DFT results

At the PBEsol level, Cd5HgS3Te2Se (Cm) shows a Cd$_{5}$HgS$_{3}$Te$_{3}$–Cd$_{5}$HgS$_{3}$Se$_{3}$ mixing energy (Cm endmembers as reference) of -4.326 meV/atom. At the PBEsol level, Cd5 Hg1 S3 Se2 Te1 (#8) shows a Cd$_{5}$HgS$_{3}$Te$_{3}$–Cd$_{5}$HgS$_{3}$Se$_{3}$ mixing energy (Cm endmembers as reference) of 8.820 meV/atom.